We ran PBEsol on Fe6AlGe (P-6m2) (spins alternating (0001) planes) and found that its DOS near EF (about ±0.2 eV) is 1.308 states/eV per atom, its largest atomic spin magnetic moment is 1.552 Bohr magnetons and its E − EFM (reference started ferromagnetic) is 99.80 meV per Fe atom.
When In3GaBP5 (R3m) (on the lattice of In3GaBAs5) is calculated with HSE06, the calculated E_gap is 0.41 eV.
When Ga4Al3P6As (R3m) (+0.5% biaxial strain in the (10-10) plane) is calculated with PBEsol, the reciprocal of the direction-averaged inverse hole effective mass is 0.324 m0, the strain energy is 0.488 meV per atom and the mean in-plane stress (negative in compression) is 0.842 GPa.
We ran N12 on layered perovskite Nb2O7Sr2 (Cmc21) ([001] axis strained by -2.4%, remaining dimensions unchanged) and found that its calculated E_gap is 2.67 eV. When unstrained Nb2O7Sr2 ((110) layered perovskite, Cmc21) is measured, the band gap is 4.1 eV.
When CdI2-type SiS2 (P-3m1) is calculated with r2SCANh, the calculated E_gap is 2.31 eV.
When BaLa5S8 (I-4) is calculated with PET-OMat-S (machine-learned potential), the C44 is 28.17 GPa, the Poisson's ratio (Voigt–Reuss–Hill average) is 0.296, the speed of sound (longitudinal, polycrystalline) is 4.501 km s⁻¹, the polycrystalline shear wave velocity is 2.424 km s⁻¹ and the ΘD (elastic) is 276.4 K.
When C4NNa4P3 (Fmm2) (ordered, space group C2) is calculated with MACE-MPA-0 (machine-learned potential) (remark: doubtful: it relaxed to a cell whose proportions differ from the given one's by over 8%), the total-energy difference E − E(ordered Fmm2) is -0.091 meV per atom.
When Ga3AlPAs3 (Pmm2) (on the lattice of Ga3AlPSb3) is calculated with HSE12s+SOC, the calculated min. direct gap is 0.476 eV.